[HISS + one-dimensional multiphonon theory with HSE06 coupling] wurtzite GaN (space group P6_3mc, no. 186), interstitial H atom paired with S replacing N, μ_tot(q = +2) = 0 μB, μ_tot(q = +1) = 1 μB (remark: one charge is never the lowest (negative U); the pair isn't bound at some charges; from an extrapolated curve; near or past the s-wave limit, so it only shows fast capture; such values missed their lab check badly, and real capture can be far faster): direct multiphonon capture cross-section at 300 K (electron capture at charge +2) = 1.9e-12 cm²